crystal & system & method & remark & result \\
\hline
Si0.5Ge0.5(100)-(2×1), with one F on each dimer atom & etch step F2(g) → F (on a further Ge and a further Si) + F (on the site's neighbour Si), with the surface's Ge-Si parted (the first reaction of F2 near the Ge-Si dimer bond of (*Ge)(*Si)(*SiF)GeF), at a site with one Ge that starts bonded to F at 1.75, Si at 2.40, Si at 2.47 and Ge at 2.44 Å, 1.22 nm² cell & HSE06-D3(BJ)//r2SCAN+rVV10 & its k-points omit Γ, so the gap may be too wide; one random arrangement of the alloy; the saddle may be that of another motion & calculated energy gap Eg of the thin slab with its surface states at the transition state 1.81 eV \\
otherwise clean Si(001)-2×1 & reaction CH3* → CH2* + H* (decomposition of an adsorbed fragment; the group's H moves to a surface Si atom that is bonded to its site, and its C atom bonds to a surface Si atom that is bonded to its site) at neighbouring atoms of two dimers in one row (Si-CH3 and Si-H), 2.36 nm² cell & HSE06-D3(BJ)//r2SCAN+rVV10 & a state with two lone dangling bonds may have a lower, spin-polarized form; its k-points omit Γ, so the gap may be too wide & calculated energy gap of the thin slab including surface states with the products bound to the surface 0.79 eV \\
a-SiO₂ with 4.1 surface OH sites per nm² & etch step (*O)3Si(OH) + H2O(g) → (*O)2Si(OH)2 + *OH (H2O breaking the Si-O back bond, with a neighbouring group of the surface as the proton's relay), initial d(Si-O) = 1.60, 1.63, 1.64, 1.64 Å at the reacting Si, 1.60 Å bond broken, cell area 1.45 nm² & HSE06-D3(BJ)//r2SCAN+rVV10 & one patch of a glass that a learned potential made; one site of one small amorphous model; the surface is metastable, as it has a lower form & calculated thin-slab bandgap (before the etch step, surface states included) 7.32 eV; vacuum-referenced highest occupied eigenvalue of the slab prior to the step -9.09 eV; vacuum-aligned LUMO level of the starting slab -1.78 eV \\
bare m-ZrO₂(001) & etch step *OH + *OH → *O + H2O(g) (H2O forming from OH and a neighbouring OH; once the site has reacted with 2 HF), 1.07 nm² slab model & HSE06-D3(BJ)//r2SCAN+rVV10 & the initial surface may have a lower form; the surface is metastable, as it has a lower form & calculated thin-slab bandgap (before the etch step, surface states included) 5.07 eV; vacuum-referenced highest occupied eigenvalue of the slab prior to the step -8.15 eV; vacuum-aligned LUMO level of the starting slab -3.08 eV \\
adsorbate-free β-Si₃N₄(0001) & etch step ClF3(g) → ClF (on 1 Si) + 2 F (each on 1 Si) (ClF3 breaking its Cl-F bond), 1.50 nm² slab model & HSE06-D3(BJ)//r2SCAN+rVV10 & the surface is metastable, as it has a lower form & calculated thin-slab bandgap (before the etch step, surface states included) 3.77 eV; vacuum-referenced highest occupied eigenvalue of the slab prior to the step -6.76 eV; vacuum-aligned LUMO level of the starting slab -2.99 eV \\
F/H-terminated GaN(101̄0) (one F per surface Ga, one H per surface N) & etch step *Ga + *NH + HF(g) + H2O(g) → *Ga-F + *NH-H + H2O(g) (HF splitting its H-F bond over Ga and NH, with H2O as the proton's relay), 0.99 nm² slab model & HSE06-D3(BJ)//r2SCAN+rVV10 & the saddle covers only a later part of the step & calculated energy gap Eg of the thin slab with its surface states at the transition state 3.85 eV \\
H-terminated Ge(100)-(2×1) (one H per dimer atom) & etch step (*Ge)2(*GeH)Ge• + COF2(g) → (*Ge)2(*GeH)GeF + COF(g) (the dangling bond taking F from COF2), 1.28 nm² slab model & HSE06-D3(BJ)//r2SCAN+rVV10 & its k-points omit Γ, so the gap may be too wide & calculated thin-slab bandgap (before the etch step, surface states included) 1.08 eV; vacuum-referenced highest occupied eigenvalue of the slab prior to the step -5.12 eV; vacuum-aligned LUMO level of the starting slab -4.04 eV; calculated energy gap Eg of the thin slab with its surface states at the transition state 1.03 eV; calculated electronic gap of the thin product slab (surface states included, no gas-phase products present) 1.75 eV; highest occupied orbital energy ε_HOMO of the slab relative to E_vac (post-step, any volatile product removed) -5.41 eV \\
a-Ta₂O₅ surface with an areal OH density of 4.7 × 10¹⁴ cm⁻² & reaction O-H* + Hf(NEtMe)4 → O-Hf(NEtMe)3* + HNEtMe (first ligand exchange), lateral cell size 1.27 nm² & HSE06-D3(BJ)//r2SCAN+rVV10 & one patch of a glass that a learned potential made & calculated electronic gap of the thin slab model with its surface states prior to the reaction step 4.80 eV; position of the slab's highest filled level on the vacuum scale prior to the reaction step -7.41 eV; E_LUMO − E_vac of the slab before reaction -2.61 eV; calculated final-state band gap Eg of the thin slab (with surface states, without any gas-phase product) 2.24 eV; position of the slab's highest filled level on the vacuum scale following the reaction and release of any volatile product -5.28 eV; position of the reacted slab's lowest empty electronic state relative to E_vac after release of any product gas -3.04 eV \\
otherwise clean GaP(001)(2×4) terminated by heterodimers & reaction C2H5* + H* → C2H6(g) (recombinative desorption) at the two atoms of one dimer (Ga-C2H5 and P-H), lateral cell size 2.36 nm² & HSE06-D3(BJ)//r2SCAN+rVV10 & its k-points omit Γ, so the gap may be too wide; the surface rearranged as it relaxed & calculated electronic gap of the thin slab model with its surface states prior to the reaction step 1.92 eV; position of the slab's highest filled level on the vacuum scale prior to the reaction step -4.97 eV; E_LUMO − E_vac of the slab before reaction -3.05 eV; calculated band gap Eg of the thin slab with surface states at the transition-state geometry 1.96 eV; calculated final-state band gap Eg of the thin slab (with surface states, without any gas-phase product) 1.93 eV; position of the slab's highest filled level on the vacuum scale following the reaction and release of any volatile product -5.05 eV \\
H-capped 4H-SiC(112̄0) & reaction NH3(g) + H* → NH2* + H2(g) (exchange with a surface group; the two bonds swap partners) at a surface Si atom, lateral cell size 1.07 nm² & r2SCAN+rVV10 & its k-points omit Γ, so the gap may be too wide & calculated electronic gap of the thin slab model with its surface states prior to the reaction step 3.95 eV; calculated band gap Eg of the thin slab with surface states at the transition-state geometry 3.88 eV; calculated final-state band gap Eg of the thin slab (with surface states, without any gas-phase product) 3.94 eV \\
hydroxylated α-Al₂O₃(0001) with 15.3 bridging OH per nm² & reaction O-H* + SiMe2(OMe)2 → O-SiMe2(OMe)* + MeOH (first ligand exchange), lateral cell size 1.37 nm² & HSE06-D3(BJ)//r2SCAN+rVV10 & - & calculated electronic gap of the thin slab model with its surface states prior to the reaction step 5.65 eV; position of the slab's highest filled level on the vacuum scale prior to the reaction step -6.32 eV; E_LUMO − E_vac of the slab before reaction -0.67 eV; calculated band gap Eg of the thin slab with surface states at the transition-state geometry 5.67 eV; calculated final-state band gap Eg of the thin slab (with surface states, without any gas-phase product) 5.52 eV; position of the slab's highest filled level on the vacuum scale following the reaction and release of any volatile product -6.16 eV \\
AlN(10-10), with one F on each top Al and one H on each top N & etch step *Al + *NH + HCl(g) + H2O(g) → *Al-Cl + *NH-H + H2O(g) (HCl splitting its H-Cl bond over Al and NH, with H2O as the proton's relay), 0.93 nm² cell & r2SCAN+rVV10 & the product has a lower form & calculated electronic gap of the thin product slab (surface states included, no gas-phase products present) 5.26 eV \\